First-principles data

neutral Y atom interacting with a neutral Bi atom in vacuum, lowest-lying electronic state obtained | scalar-relativistic r2SCAN | highest occupied molecular orbital (HOMO) energy at r = 0.35 Å -2.85 eV | highest occupied molecular orbital (HOMO) energy at r = 0.4 Å -2.31 eV | highest occupied molecular orbital (HOMO) energy at r = 0.45 Å -3.19 eV | highest occupied molecular orbital (HOMO) energy at r = 0.5 Å -3.30 eV | highest occupied molecular orbital (HOMO) energy at r = 0.6 Å -4.52 eV | highest occupied molecular orbital (HOMO) energy at r = 0.7 Å -4.43 eV
neutral Ne atom interacting with a neutral Si atom in vacuum, lowest-lying electronic state obtained | scalar-relativistic r2SCAN | highest occupied molecular orbital (HOMO) energy at r = 0.8 Å -4.03 eV | highest occupied molecular orbital (HOMO) energy at r = 0.9 Å -3.92 eV | highest occupied molecular orbital (HOMO) energy at r = 1 Å -3.91 eV | highest occupied molecular orbital (HOMO) energy at r = 1.1 Å -3.94 eV | highest occupied molecular orbital (HOMO) energy at r = 1.2 Å -4.01 eV | highest occupied molecular orbital (HOMO) energy at r = 1.3 Å -4.09 eV
an isolated pair of neutral Al atoms, lowest electronic state found | scalar-relativistic r2SCAN | highest occupied molecular orbital (HOMO) energy at r = 0.1 Å -2.49 eV | highest occupied molecular orbital (HOMO) energy at r = 0.125 Å -1.65 eV | highest occupied molecular orbital (HOMO) energy at r = 0.15 Å -1.35 eV | highest occupied molecular orbital (HOMO) energy at r = 0.2 Å -4.14 eV | highest occupied molecular orbital (HOMO) energy at r = 0.25 Å -4.70 eV | highest occupied molecular orbital (HOMO) energy at r = 0.3 Å -5.18 eV
isolated system of two neutral mercury atoms, lowest-lying electronic state obtained | scalar-relativistic r2SCAN | highest occupied molecular orbital (HOMO) energy at r = 1 Å -7.23 eV | highest occupied molecular orbital (HOMO) energy at r = 1.1 Å -5.97 eV | highest occupied molecular orbital (HOMO) energy at r = 1.2 Å -6.04 eV | highest occupied molecular orbital (HOMO) energy at r = 1.3 Å -5.10 eV | highest occupied molecular orbital (HOMO) energy at r = 1.4 Å -4.35 eV | highest occupied molecular orbital (HOMO) energy at r = 1.5 Å -4.02 eV
neutral Kr atom interacting with a neutral Ir atom in vacuum, lowest-lying electronic state obtained | scalar-relativistic r2SCAN | highest occupied molecular orbital (HOMO) energy at r = 0.8 Å -3.80 eV | highest occupied molecular orbital (HOMO) energy at r = 0.9 Å -5.63 eV | highest occupied molecular orbital (HOMO) energy at r = 1 Å -5.54 eV | highest occupied molecular orbital (HOMO) energy at r = 1.1 Å -5.19 eV | highest occupied molecular orbital (HOMO) energy at r = 1.2 Å -4.97 eV | highest occupied molecular orbital (HOMO) energy at r = 1.3 Å -4.84 eV
neutral Na atom interacting with a neutral Rh atom in vacuum, lowest-lying electronic state obtained | scalar-relativistic r2SCAN | highest occupied molecular orbital (HOMO) energy at r = 0.2 Å -3.74 eV | highest occupied molecular orbital (HOMO) energy at r = 0.25 Å -3.57 eV | highest occupied molecular orbital (HOMO) energy at r = 0.3 Å -3.78 eV | highest occupied molecular orbital (HOMO) energy at r = 0.35 Å -3.94 eV | highest occupied molecular orbital (HOMO) energy at r = 0.4 Å -4.17 eV | highest occupied molecular orbital (HOMO) energy at r = 0.45 Å -5.94 eV
an isolated pair of neutral Nb atoms, lowest electronic state found | scalar-relativistic r2SCAN | highest occupied molecular orbital (HOMO) energy at r = 0.3 Å -1.29 eV | highest occupied molecular orbital (HOMO) energy at r = 0.35 Å -2.98 eV | highest occupied molecular orbital (HOMO) energy at r = 0.4 Å -1.51 eV | highest occupied molecular orbital (HOMO) energy at r = 0.45 Å -3.12 eV | highest occupied molecular orbital (HOMO) energy at r = 0.5 Å -3.26 eV | highest occupied molecular orbital (HOMO) energy at r = 0.6 Å -3.35 eV
neutral C atom interacting with a neutral Si atom in vacuum, lowest-lying electronic state obtained | scalar-relativistic r2SCAN | highest occupied molecular orbital (HOMO) energy at r = 0.7 Å -6.89 eV | highest occupied molecular orbital (HOMO) energy at r = 0.8 Å -7.04 eV | highest occupied molecular orbital (HOMO) energy at r = 0.9 Å -7.24 eV | highest occupied molecular orbital (HOMO) energy at r = 1 Å -7.49 eV | highest occupied molecular orbital (HOMO) energy at r = 1.1 Å -7.82 eV | highest occupied molecular orbital (HOMO) energy at r = 1.2 Å -7.41 eV
an isolated pair of neutral Ge and Pd atoms, lowest electronic state found | scalar-relativistic r2SCAN | highest occupied molecular orbital (HOMO) energy at r = 0.3 Å -3.04 eV | highest occupied molecular orbital (HOMO) energy at r = 0.35 Å -5.80 eV | highest occupied molecular orbital (HOMO) energy at r = 0.4 Å -6.50 eV | highest occupied molecular orbital (HOMO) energy at r = 0.45 Å -6.07 eV | highest occupied molecular orbital (HOMO) energy at r = 0.5 Å -5.30 eV | highest occupied molecular orbital (HOMO) energy at r = 0.6 Å -4.73 eV
isolated system of two neutral molybdenum atoms, lowest-lying electronic state obtained | scalar-relativistic r2SCAN | highest occupied molecular orbital (HOMO) energy at r = 0.3 Å -3.15 eV | highest occupied molecular orbital (HOMO) energy at r = 0.35 Å -3.21 eV | highest occupied molecular orbital (HOMO) energy at r = 0.4 Å -3.09 eV | highest occupied molecular orbital (HOMO) energy at r = 0.45 Å -3.08 eV | highest occupied molecular orbital (HOMO) energy at r = 0.5 Å -3.11 eV | highest occupied molecular orbital (HOMO) energy at r = 0.6 Å -2.88 eV
neutral Sn atom interacting with a neutral Tl atom in vacuum, lowest-lying electronic state obtained | scalar-relativistic r2SCAN | highest occupied molecular orbital (HOMO) energy at r = 0.9 Å -1.61 eV | highest occupied molecular orbital (HOMO) energy at r = 1 Å -2.81 eV | highest occupied molecular orbital (HOMO) energy at r = 1.1 Å -5.97 eV | highest occupied molecular orbital (HOMO) energy at r = 1.2 Å -6.04 eV | highest occupied molecular orbital (HOMO) energy at r = 1.3 Å -5.71 eV | highest occupied molecular orbital (HOMO) energy at r = 1.4 Å -5.38 eV
an isolated pair of neutral Li and Bi atoms, lowest electronic state found | scalar-relativistic r2SCAN | highest occupied molecular orbital (HOMO) energy at r = 0.4 Å -6.92 eV | highest occupied molecular orbital (HOMO) energy at r = 0.45 Å -6.91 eV | highest occupied molecular orbital (HOMO) energy at r = 0.5 Å -6.93 eV | highest occupied molecular orbital (HOMO) energy at r = 0.6 Å -6.84 eV | highest occupied molecular orbital (HOMO) energy at r = 0.7 Å -6.45 eV | highest occupied molecular orbital (HOMO) energy at r = 0.8 Å -6.06 eV
neutral B atom interacting with a neutral Si atom in vacuum, lowest-lying electronic state obtained | scalar-relativistic r2SCAN | highest occupied molecular orbital (HOMO) energy at r = 0.07 Å -2.24 eV | highest occupied molecular orbital (HOMO) energy at r = 0.1 Å -2.20 eV | highest occupied molecular orbital (HOMO) energy at r = 0.125 Å -2.15 eV | highest occupied molecular orbital (HOMO) energy at r = 0.15 Å -1.87 eV | highest occupied molecular orbital (HOMO) energy at r = 0.2 Å -6.71 eV | highest occupied molecular orbital (HOMO) energy at r = 0.25 Å -7.75 eV
neutral Mn atom interacting with a neutral La atom in vacuum, lowest-lying electronic state obtained | scalar-relativistic r2SCAN | highest occupied molecular orbital (HOMO) energy at r = 0.7 Å -2.57 eV | highest occupied molecular orbital (HOMO) energy at r = 0.8 Å -3.75 eV | highest occupied molecular orbital (HOMO) energy at r = 0.9 Å -3.60 eV | highest occupied molecular orbital (HOMO) energy at r = 1 Å -3.48 eV | highest occupied molecular orbital (HOMO) energy at r = 1.1 Å -3.94 eV | highest occupied molecular orbital (HOMO) energy at r = 1.2 Å -3.79 eV
neutral K atom interacting with a neutral Kr atom in vacuum, lowest-lying electronic state obtained | scalar-relativistic r2SCAN | highest occupied molecular orbital (HOMO) energy at r = 0.6 Å -4.49 eV | highest occupied molecular orbital (HOMO) energy at r = 0.7 Å -4.35 eV | highest occupied molecular orbital (HOMO) energy at r = 0.8 Å -2.89 eV | highest occupied molecular orbital (HOMO) energy at r = 0.9 Å -1.90 eV | highest occupied molecular orbital (HOMO) energy at r = 1 Å -3.03 eV | highest occupied molecular orbital (HOMO) energy at r = 1.1 Å -2.33 eV
neutral Ar atom interacting with a neutral Fe atom in vacuum, lowest-lying electronic state obtained | scalar-relativistic r2SCAN | highest occupied molecular orbital (HOMO) energy at r = 0.2 Å -4.32 eV | highest occupied molecular orbital (HOMO) energy at r = 0.25 Å -5.86 eV | highest occupied molecular orbital (HOMO) energy at r = 0.3 Å -3.91 eV | highest occupied molecular orbital (HOMO) energy at r = 0.35 Å -4.46 eV | highest occupied molecular orbital (HOMO) energy at r = 0.4 Å -4.49 eV | highest occupied molecular orbital (HOMO) energy at r = 0.45 Å -4.58 eV